* Ge2BiSbTe5 (space group No. 8): PET-OMat-S (machine-learned potential) (remark: without LO-TO splitting) highest phonon wavenumber at q = 0 (without LO–TO splitting) 168 1/cm
* TlBiSSe (space group No. 12): GGA-PBE (remark: without LO-TO splitting) highest phonon wavenumber at q = 0 (without LO–TO splitting) 217 1/cm
* FeCo2Ni3 (space group No. 99): EAM (force field) (remark: without LO-TO splitting) highest phonon wavenumber at q = 0 (without LO–TO splitting) 314 1/cm
* MnCoPdNi (space group No. 25): SevenNet-0 (machine-learned potential) (remark: without LO-TO splitting) highest phonon wavenumber at q = 0 (without LO–TO splitting) 225 1/cm
* ZrTiSi2 (space group No. 26): PET-OMat-S (machine-learned potential) (remark: without LO-TO splitting) highest phonon wavenumber at q = 0 (without LO–TO splitting) 416 1/cm
* CrFeB8 (space group No. 10): GGA-PBE (remark: without LO-TO splitting) highest phonon wavenumber at q = 0 (without LO–TO splitting) 943 1/cm
* CoNiCuAl3 (space group No. 38): SevenNet-l3i5 (machine-learned potential) (remark: without LO-TO splitting) highest phonon wavenumber at q = 0 (without LO–TO splitting) 325 1/cm
* InGaSe2 (space group No. 186): PBE+D3(BJ) (remark: without LO-TO splitting) highest phonon wavenumber at q = 0 (without LO–TO splitting) 264 1/cm